As measured, KI (Fm-3m) has a surface energy of 0.139 J/m² ((001) face, extrapolated to 0 K, cleavage or contact angle). PBE+SOC gives the (110) facet of B2 KI (15.4 Å film) (remark: doubtful: it includes the strain energy of another functional's geometry) a surface energy per unit area of 0.17 J m⁻².
DFT-PBEsol gives the (110) surface of VAu4 (space group I4/m) (13.6 Å film) a mean distance to the closest neighbouring atom of 2.763 Å, a film thickness measured between the outermost atomic centers of 12.45 Å and a minimum distance between any two atoms of 2.699 Å.
In experiments on LiI (Fm-3m), the electron affinity is 1.4 eV. DFT (LDA) gives the (001) surface of LiI (space group Fm-3m) (11.8 Å film) a CBM depth below vacuum of 2.08 eV.
DFT-PBEsol predicts that the (010) facet of In2AlCu3O6 (space group C2/m) (9.5 Å film) has a surface energy per unit area of 1.09 J m⁻².
PBE+D3(BJ) gives a (11-20) film of MgZn4S5 (about 8 Å thick (on the ordered crystal's own axes)) a VBM depth below vacuum of 6.18 eV.
DFT-PBEsol gives the (010) surface of YIn2N3 (space group Immm) (9.7 Å film) a computed bandgap energy of 0.32 eV.
PBE+D3(BJ) gives a 2D sheet of ordered Hf0.5Ti0.5SSe (space group Pm) (1 layer) a VBM depth below vacuum of 5.46 eV.
PET-OMAD-S (machine-learned potential) gives PdAuSn8 (space group C222) a G_Hill of 12.31 GPa and a Hill-averaged Young's modulus of 34.59 GPa.
DFT-PBEsol predicts that a neutral indium monovacancy (VIn) in CuAu-ordered In0.5Ga0.5Sb (32-atom cell) (remark: doubtful) has a net μ_spin per cell of 0.002 μB and a largest local spin magnetic moment μ_spin of 0.000 μB.
MACE-MPA-0 (machine-learned potential) predicts that a gallium-for-aluminum substitution (GaAl) in ordered Sc0.5In0.25Al0.25N (space group Pmm2) (1 in 4) has a substitutional energy of 1.95 eV.
DFT (LDA) gives a neutral Mg vacancy (site 7 of 7) in Mg14HfSn (space group Amm2) (32-atom cell, from the pure elements) (remark: doubtful: it includes the strain energy of another functional's geometry) an E_f of 1.29 eV.
DFT-PBE predicts that La4P3N (space group Pm-3m) has a volume per atom of 25.7 Å³ per atom.